Calculated properties

Formula & Symmetry & System & measured & Theory & Remark & Result \\
\hline
lutetium-doped wurtzite GaN (8.33% of cation sites) & - & zero pressure, one Ga44Lu4N48 SQS & - & LDA & not checked against measurements & lattice parameter a 3.195 Å; c 5.168 Å \\
ZrO2:(Sc,F) in the polar Pca2₁ phase, 12.5% cation-site Sc and 6.25% anion-site F & - & zero pressure, one Zr28Sc4O60F4 SQS & - & r2SCAN & not checked against measurements & lattice parameter a 5.277 Å; unit-cell dimension along the b axis 5.066 Å; c 5.105 Å \\
rock salt GaN with Zn on 33.3% of the cation sites and Nb on 16.7% of the cation sites & - & stress-free, one quasi-random Ga24Zn16Nb8N48 cell & - & r2SCAN & not checked against measurements & lattice parameter a 4.317 Å \\
zinc blende Al0.67Sc0.33N with Mg on 18.8% of the cation sites and compensating vacancies on 6.25% of the N sites & - & stress-free, one quasi-random Al23Sc16Mg9N45 cell & - & r2SCAN+rVV10 & not checked against measurements & lattice parameter a 4.626 Å \\
Y-doped wurtzite AlN (8.33% of cations replaced), dopants in full columns along [0001] & - & fully relaxed Al44Y4N48 supercell & - & r2SCAN & not checked against measurements & lattice parameter a 3.165 Å; c 5.035 Å \\
polar o-HfO2 with 50% of the cations replaced by Zr & - & zero pressure, one Hf16Zr16O64 SQS & - & PBEsol & - & lattice parameter a 5.242 Å; unit-cell dimension along the b axis 5.034 Å; c 5.056 Å \\
perovskite-type SrTiO3 incorporating 1 Y on the Ti sublattice and 1 H in the interstices per 8 formula units & - & lowest-energy config. found, stress = 0, SG P1, pseudocubic a ≤ b ≤ c & - & r2SCAN+rVV10 & not checked against measurements & lattice parameter a 3.898 Å; length of lattice vector b 3.934 Å; lattice constant c 4.055 Å; V_f.u. 62.19 Å³; average cation–anion–cation bond angle between linked octahedra 164.8 °; greatest deviation of any interaxial angle from 90° 0.2 ° \\
Yb-doped zinc-blende GaN (33.3% of cations replaced) & - & zero pressure, one Ga32Yb16N48 SQS & - & r2SCAN & not checked against measurements & lattice parameter a 4.715 Å \\
rutile-structured TiO2 with Ti-site Zr substitution (3 in 8 f.u.) & - & Cm (No. 8), one SQS, σ_ij = 0, ideal rutile frame with a ≤ b & - & PBEsol & not checked against measurements & lattice parameter a 4.701 Å; length of lattice vector b 4.707 Å; lattice constant c 3.055 Å; V_f.u. 33.81 Å³; greatest deviation of any interaxial angle from 90° 0.2 ° \\
wurtzite-type AlN with gallium substituted on 12.5% and lanthanum on 12.5% of the cation sites & - & zero pressure, one Al36Ga6La6N48 SQS & - & LDA & not checked against measurements & lattice parameter a 3.196 Å; c 5.123 Å \\
MgCuSn & F-43m & - & a = 6.262 Å (MgAgAs type) & RPBE & - & lattice parameter a 6.3156 Å \\
Y–Ti co-doped polar o-phase ZrO2 (Pca2_1) with Y on 6.25% and Ti on 3.12% of cation sites, compensated by vacancies on 1.56% of O sites & - & zero pressure, one Zr29Y2TiO63 SQS & - & r2SCAN & not checked against measurements & lattice parameter a 5.281 Å; unit-cell dimension along the b axis 5.092 Å; c 5.120 Å \\
rutile-structured TiO2 with Ti-site Hf substitution (6 in 8 f.u.) & - & Cm (No. 8), one SQS, σ_ij = 0, ideal rutile frame with a ≤ b & - & LDA & not checked against measurements & lattice parameter a 4.742 Å; length of lattice vector b 4.742 Å; lattice constant c 3.125 Å; V_f.u. 35.13 Å³; greatest deviation of any interaxial angle from 90° 0.3 ° \\
tetragonal LuNi2Si2 & I4/mmm & - & - & RPBE & - & lattice parameter a 3.9474 Å; lattice constant c 9.5914 Å \\
Y5Si3H & P63/mcm & - & - & r2SCAN & a lower, magnetic state may exist & lattice parameter a 8.468 Å; lattice constant c 6.269 Å \\
41.7 cation% Sc-doped layered hexagonal GaN (buckling suppressed, dopants filling complete columns parallel to c) & - & fully relaxed Ga28Sc20N48 supercell & - & PBEsol & - & lattice parameter a 3.485 Å; c 4.510 Å \\